DFT results

gaseous SnHI2, name: hydridodiiodotin by binary-encounter-Bethe (BEB) theory on Hartree-Fock orbitals with an ωB97M-V threshold (remark: not checked against measurements) → peak electron-impact total ionization cross section (TICS) 15.0 Å², peak position of the electron-impact ionization cross section 52 eV
gaseous AlH2(NiPr2), name: (diisopropylamido)dihydridoaluminium by binary-encounter-Bethe (BEB) theory on Hartree-Fock orbitals with an ωB97M-V threshold (remark: not checked against measurements) → peak electron-impact total ionization cross section (TICS) 21.6 Å², peak position of the electron-impact ionization cross section 73 eV